Simulation summary

crystal; symmetry; case; theory; result; measured
YAP (AlYO3); -; -; PBEsol; "ρ_calc 5.37 g cm⁻³; signed distance to the hull of all other phases (positive above) -17 meV/atom"; density 5.35 g/cm³ (perovskite, from unit-cell volume)
hexagonal Hf5Si3; P63/mcm; -; r²SCAN; "ρ_calc 11.06 g cm⁻³; signed distance to the hull of all other phases (positive above) 38 meV/atom; cohesive energy per atom 6.51 eV per atom; electronic density of states at the Fermi level N(EF) 0.36 per eV per atom"; density 10.8 g/cm³ (D8_8 hexagonal, calculated from lattice constants)
cubic HgCa3N; Pm-3m; -; PBEsol; "ρ_calc 4.90 g cm⁻³; signed distance to the hull of all other phases (positive above) 12 meV/atom; electronic density of states at the Fermi level N(EF) 0.56 per eV per atom"; -
monoclinic IrMg2CuO6; P21/c; -; r²SCAN; "ρ_calc 6.44 g cm⁻³; signed distance to the hull of all other phases (positive above) 47 meV/atom; cohesive energy per atom 4.76 eV per atom; electronic density of states at the Fermi level N(EF) 0.05 per eV per atom"; -
PtGaO4; I41md; -; r²SCAN; "ρ_calc 8.71 g cm⁻³; signed distance to the hull of all other phases (positive above) 34 meV/atom; cohesive energy per atom 4.43 eV per atom; electronic density of states at the Fermi level N(EF) 0.14 per eV per atom"; -
alpha-VAgO3; -; -; r²SCAN; "ρ_calc 4.76 g cm⁻³; signed distance to the hull of all other phases (positive above) 6 meV/atom; cohesive energy per atom 5.05 eV per atom"; VAgO3 (orthorhombic): density 5200 kg/m³
Zr2RuGa3; P63/mmc; -; r²SCAN; "ρ_calc 8.17 g cm⁻³; signed distance to the hull of all other phases (positive above) 27 meV/atom; cohesive energy per atom 5.01 eV per atom; electronic density of states at the Fermi level N(EF) 0.53 per eV per atom"; -
rhombohedral Pd4Th3; R-3; -; r2SCAN+rVV10; "ρ_calc 11.87 g cm⁻³; signed distance to the hull of all other phases (positive above) 9 meV/atom; cohesive energy per atom 6.07 eV per atom; electronic density of states at the Fermi level N(EF) 0.69 per eV per atom"; -
monoclinic CdBa2O3; C2/c; -; r²SCAN; "ρ_calc 6.27 g cm⁻³; signed distance to the hull of all other phases (positive above) 25 meV/atom; cohesive energy per atom 4.54 eV per atom"; -
hexagonal Al4Au6Ca; P-6m2; -; r²SCAN; "ρ_calc 11.09 g cm⁻³; cohesive energy per atom 3.85 eV per atom; electronic density of states at the Fermi level N(EF) 0.31 per eV per atom"; -
TiCoSi; P-62m; -; r²SCAN; "ρ_calc 5.82 g cm⁻³; signed distance to the hull of all other phases (positive above) 22 meV/atom; cohesive energy per atom 5.42 eV per atom; electronic density of states at the Fermi level N(EF) 0.38 per eV per atom"; -
tetragonal CuPdZr; I4mm; -; r2SCAN+rVV10; "ρ_calc 8.97 g cm⁻³; signed distance to the hull of all other phases (positive above) 7 meV/atom; cohesive energy per atom 5.35 eV per atom; electronic density of states at the Fermi level N(EF) 0.44 per eV per atom"; -
tetragonal Rh3ScSb; I4mm; -; r²SCAN; "ρ_calc 8.63 g cm⁻³; signed distance to the hull of all other phases (positive above) 271 meV/atom; cohesive energy per atom 5.08 eV per atom; electronic density of states at the Fermi level N(EF) 0.68 per eV per atom"; -
tetragonal ZnLi2SiS4; I-4; -; r²SCAN; "ρ_calc 2.53 g cm⁻³; signed distance to the hull of all other phases (positive above) -24 meV/atom; cohesive energy per atom 3.81 eV per atom"; -
V7Pt; Im-3m; -; r²SCAN; "ρ_calc 8.59 g cm⁻³; signed distance to the hull of all other phases (positive above) 38 meV/atom; cohesive energy per atom 5.04 eV per atom; electronic density of states at the Fermi level N(EF) 0.78 per eV per atom"; -
tetragonal URb2O4; I4/mmm; -; r2SCAN+rVV10; "ρ_calc 6.02 g cm⁻³; signed distance to the hull of all other phases (positive above) -91 meV/atom; cohesive energy per atom 5.60 eV per atom"; -
tetragonal MgTbSb; P4/nmm; -; r2SCAN+rVV10; "ρ_calc 6.55 g cm⁻³; signed distance to the hull of all other phases (positive above) 148 meV/atom; electronic density of states at the Fermi level N(EF) 0.38 per eV per atom"; -
tetragonal WSn7Zn8Cu8Ag8Se32; I-4; -; r2SCAN+rVV10; "ρ_calc 5.85 g cm⁻³; signed distance to the hull of all other phases (positive above) 58 meV/atom; cohesive energy per atom 3.38 eV per atom"; -
monoclinic ZrCu2Te3; C2/m; -; r2SCAN+rVV10; "ρ_calc 6.70 g cm⁻³; signed distance to the hull of all other phases (positive above) -35 meV/atom; cohesive energy per atom 4.22 eV per atom; electronic density of states at the Fermi level N(EF) 0.02 per eV per atom"; -
orthorhombic Ni3Co7; Amm2; -; r²SCAN; "ρ_calc 9.22 g cm⁻³; signed distance to the hull of all other phases (positive above) 10 meV/atom; cohesive energy per atom 4.72 eV per atom; electronic density of states at the Fermi level N(EF) 0.67 per eV per atom"; -
orthorhombic Cu5PdLa2; Cmcm; -; r²SCAN; "ρ_calc 7.90 g cm⁻³; signed distance to the hull of all other phases (positive above) 46 meV/atom; cohesive energy per atom 4.20 eV per atom; electronic density of states at the Fermi level N(EF) 0.52 per eV per atom"; -
monoclinic SiAsN3; P21; -; r2SCAN+rVV10; "ρ_calc 3.93 g cm⁻³; signed distance to the hull of all other phases (positive above) 366 meV/atom; cohesive energy per atom 4.72 eV per atom"; -
ZrIrAl5; P4/mmm; -; r²SCAN; "ρ_calc 5.86 g cm⁻³; signed distance to the hull of all other phases (positive above) 21 meV/atom; cohesive energy per atom 5.09 eV per atom; electronic density of states at the Fermi level N(EF) 0.31 per eV per atom"; -
rhombohedral SnInRh3Se2; R-3m; -; r²SCAN; "ρ_calc 8.84 g cm⁻³; signed distance to the hull of all other phases (positive above) 26 meV/atom; cohesive energy per atom 4.34 eV per atom; electronic density of states at the Fermi level N(EF) 0.20 per eV per atom"; -
rhombohedral BiLaO3; R3c; -; r²SCAN; "ρ_calc 7.68 g cm⁻³; signed distance to the hull of all other phases (positive above) 83 meV/atom; cohesive energy per atom 5.40 eV per atom"; -
triclinic Hf30Sc6N24H; P1; non-spin-polarized; r²SCAN; "ρ_calc 11.91 g cm⁻³; cohesive energy per atom 7.02 eV per atom; electronic density of states at the Fermi level N(EF) 0.345 per eV per atom"; -
triclinic V8In7CoO28; P1; -; r2SCAN+U; "ρ_calc 4.87 g cm⁻³; signed distance to the hull of all other phases (positive above) 26 meV/atom"; -
tetragonal UK2O4; I4/mmm; non-spin-polarized; r2SCAN+rVV10; "ρ_calc 5.15 g cm⁻³; cohesive energy per atom 5.62 eV per atom"; -
cubic Mg32Si15B; Im-3m; -; r2SCANh; "ρ_calc 2.01 g cm⁻³; signed distance to the hull of all other phases (positive above) 34 meV/atom"; -
hexagonal In4Ni8Ca3; P63mc; -; r2SCAN+rVV10; "ρ_calc 6.87 g cm⁻³; signed distance to the hull of all other phases (positive above) 10 meV/atom; cohesive energy per atom 4.03 eV per atom; electronic density of states at the Fermi level N(EF) 0.64 per eV per atom"; -
Heusler Ni2LiGe; -; -; r²SCAN; "ρ_calc 7.38 g cm⁻³; signed distance to the hull of all other phases (positive above) 7 meV/atom; cohesive energy per atom 4.00 eV per atom; electronic density of states at the Fermi level N(EF) 0.63 per eV per atom"; -
Pd6InBi; P4/mmm; -; r²SCAN; "ρ_calc 12.04 g cm⁻³; signed distance to the hull of all other phases (positive above) -12 meV/atom; cohesive energy per atom 4.04 eV per atom; electronic density of states at the Fermi level N(EF) 0.16 per eV per atom"; -